First-principles data

* α-aluminum(III) oxide [R-3c], Ge incorporated on the Al sublattice adjacent to a vacant O site, net spin 0 μB at charge +3 and 1 μB at charge +2, in a metastable form at charge +2: DD-r2SCAN (remark: one charge is never the lowest (negative U); the pair isn't bound at some charges; such values missed their lab check) vertical emission energy for radiative electron capture at charge state +3 4.58 eV, vertical excitation energy from the defect level to the CBM, initial charge state +2 7.99 eV, vertical optical emission energy, defect to valence band, charge +2 before capture 2.16 eV, Franck-Condon photoionization energy for hole release from charge +3 5.57 eV
* layered hexagonal (held flat) GaN with Fe on 8.33% of the cation sites, stress-free, one quasi-random Ga44Fe4N48 cell: PBEsol (remark: not checked against measurements) lattice constant a 3.314 Å, unit-cell parameter c 4.701 Å
* bare W(110), reaction GaMe3 → GaMe2* + Me* (dissociative adsorption), 1.13 nm² cell: RPBE//r2SCAN+rVV10 (remark: not checked against measurements) adsorption energy of the reactant before it reacts (negative values mean binding) -0.36 eV, energy of the product relative to the separated reactants -1.23 eV, E_rxn at the most stable site found (product vs. separated reactants) -1.38 eV
* β-trisilicon tetranitride [P63/m], B incorporated on the Si sublattice, neutral, 1 unpaired electron: r2SCAN B displacement from the ideal lattice site 0.12 Å
* C on Si's site near the interface of SiO2 on 4H-SiC(11-20), 2.0 Å into the amorphous SiO2 from interface 2, at a site bonded to 1 C + 3 O: TASK (remark: one site in one model; not converged with the cell's size; the same calculation in HSE06 missed its lab check) 0/-2 trap level above the valence band edge of 4H-SiC 2.77 eV
* aqueous cleavage of the Si-N bond of Si(NH2)F2-N(SiH3)2 (a cluster model of silicon nitride) by the HO2⁻ anion with its O-O bond intact, 3 further explicit waters, etchant at 1 mol/L, associative path: LC-ωPBE-D3(BJ)/SMD//B3LYP-D4 (remark: this method missed its lab check; the vibrations don't confirm a saddle) Gibbs energy ΔG of transition state 3 (silicon–oxygen bond formation) at 25 °C with respect to the reactants at infinite separation 7.3 kJ/mol
* the reaction SiBr2CH3* → CH3* + SiBr2* on Si-terminated hexagonal MoSi2(10-11): r2SCAN+rVV10//rev-vdW-DF2 (remark: the same calculation in rev-vdW-DF2 missed its lab check; only an estimate, as no saddle converged) activation energy from the adsorbed reactant 0.66 eV
* isolated Al adatom on Co(0001) under 1.5% biaxial tensile strain: RPBE (remark: the same calculation in r2SCAN+rVV10 missed its lab check on metal adatoms) adatom binding energy relative to the free atom (negative = bound) -3.151 eV
* Ti-site In in amorphous TiB2, mean over sites: r2SCAN (remark: not checked against measurements; a learned potential made the glass; sites were chosen for an easy hop of the host's atom) vacancy-mediated migration barrier into an adjacent Ti vacancy 0.88 eV
* clean GaAs(110) slab, surface As atom (bonded to 3 Ga, and to Ti of the adsorbate; 0.2 Å below the adsorbate-free surface's top heavy atom) beside intact adsorbed Ti(NMe2)4, coverage 0.74 per nm²: HSE06 ΔSCF on r2SCAN+rVV10 geometries (remark: its lab check passed, but had no case like this) EB(As 3d5/2) − EB(substrate As 3d5/2) -0.47 eV
* near-interface In_Hf in an a-HfO2/a-InGaZn4O7 stack, 2.6 Å into the amorphous HfO2 from interface 1, at a site bonded to 7 O, Fermi level at the VBM of amorphous InGaZn4O7, against tetragonal In and hcp Hf: HISS (remark: one site in one model; a hybrid's energy for a metal is a doubtful reference; not checked against measurements) ΔEf, charge state +1 5.88 eV, ΔEf, charge state 0 8.02 eV
* clean bixbyite Y2O3(111) surface, O atom (bonded to Mo, and to Y of the surface) of intact adsorbed MoO2Cl2, coverage 0.52 per nm²: PBEsol ΔSCF on r2SCAN+rVV10 geometries (remark: not checked against measurements; partly dissociated, with a bond stretched by over 18%; at best metastable, as a reacted form is lower; less sure, as electrons probably drifted into a level that the hole pulls down) chemical shift ΔEb of the oxygen 1s binding energy relative to oxygen bonded to molybdenum in MoO2Cl2 vapour -2.55 eV